Calculated properties

## BaThTeO6 (P-6c2, no. 188)
r2SCAN meta-GGA results
average volume per atom: 17.9 Å³/atom

## Cs2MgTi5O12 (C2, no. 5)
r²SCAN+rVV10 results
incompressibility: 81 GPa

## BaCu6P2 (I4/mmm, no. 139)
r²SCAN+rVV10 results
density ρ: 6.83 g/cc
energy relative to competing phases: 28 meV per atom
atomization energy per atom: 4.15 eV/atom
Fermi-level density of states: 0.46 per eV per atom

## SO2 (Aea2, no. 41)
r²SCAN+rVV10 results
total magnetic moment per atom: 0.00 μB/atom

## KLaSiSe4 (P21, no. 4)
r²SCAN+rVV10 results
total magnetic moment per atom: 0.00 μB/atom

## FePd2Cu2Be5 (P4/mmm, no. 123)
r2SCAN meta-GGA results
heat of formation: -0.26 eV/atom

## SrSO4 (I41/amd, no. 141)
r2SCAN meta-GGA results
calculated VBM–CBM gap: 6.44 eV

## K2Ti3F12 (I4mm, no. 107)
r²SCAN+U results
average volume per atom: 15.7 Å³/atom

## TlO (R-3m)
HSE06+D3 results
heat of formation: -0.57 eV/atom

## Li4Fe5(PO4)6 (P-1, no. 2)
r²SCAN+U results
heat of formation: -2.32 eV/atom

## skutterudite LaRu4Sb12
r2SCAN meta-GGA results
heat of formation: -0.41 eV/atom

## TlFeF4 (I41/a)
DFT (PBE) results
density ρ: 4.80 g/cc
energy relative to competing phases: 26 meV per atom
atomization energy per atom: 4.00 eV/atom